- pristine Ru(0001) slab, band of the symmetric C-H stretch of CH2 bonded to C and S (one mode per cell) at the reacting site after the step EtSH → SEt* + H* (EtSH dissociates at a bond to H), simulation cell of 1.0 nm²: r2SCAN+rVV10 (remark: such values missed their lab check in r2SCAN+rVV10; the product may have lower forms) wave number (harmonic) 3039 1/cm, anharmonic frequency (Morse estimate) 2909 1/cm, vibrational wavenumber in the harmonic approximation with hydrogen exchanged for deuterium 2207 1/cm